Simulation summary

Formula & Symmetry & Case & Theory & Remark & Result \\
\hline
gallium vanadate (GaVO₄) & I4̄ & - & r²SCAN & with a line 89% as strong at 309 cm⁻¹ & position of the strongest Raman peak between 120 and 400 cm⁻¹ 283 cm-1 \\
La₂CuInSe₅ & Pnma & - & r²SCAN & - & electronic contribution to the dielectric constant from r2SCAN 9.96 \\
Mn₂AlCr₃Se₈ & R3̄m & - & r²SCAN & - & formation energy -0.92 eV per atom \\
(011)-oriented Sc₂Ge₃ surface & Immm & - & r²SCAN & - & surface energy σ 0.85 J/m^2 \\
Sr₂Ir₂Sn & Immm & - & r2SCAN+rVV10 & - & mean atomic volume 24.2 Å3/atom \\
CaCr₃(P₂O₇)₂ & P2₁/c & - & Meep, on r2SCAN+U with the gap of HSE06 & - & WGP ER (λ = 193 nm) 1.6 dB; wire-grid polarizer transmittance at 193 nm 87 % \\
tin sesquiselenide (Sn₂Se₃) & P3̄m1 & (0001)-oriented surface & r2SCAN+rVV10 & - & E_vac − E_F 5.07 eV \\
Gd₄Mo₄O₁₁ & Pbam & - & r2SCAN+U & - & min ω_opt(Γ) 42 cm-1 \\
ScTe₅ & P1̄ & - & HSE & - & mean atomic volume 34.8 Å3/atom \\
Li₆ZnGe₂ & P3m1 & - & Meep, on r2SCAN & - & WGP ER (λ = 248 nm) 23.0 dB; wire-grid polarizer transmittance at 248 nm 52 % \\
Pd₂SbTe & P6̄m2 & - & r²SCAN & - & spin polarization P of the electric current (P < 0 for minority spin) 0.00 %; ω_p,min over all directions 5.34 eV; max. eigenvalue of the ω_p tensor 5.63 eV; ρλ 12.3 10⁻¹⁶ Ω m²; resistivity–mean free path product along the most favorable axis 12.0 10⁻¹⁶ Ω m²; (ρλ)_max (worst axis) 12.8 10⁻¹⁶ Ω m² \\
Sr₂Ca₂Bi₂O & I4/mmm & - & HSE & - & mean atomic volume 28.8 Å3/atom \\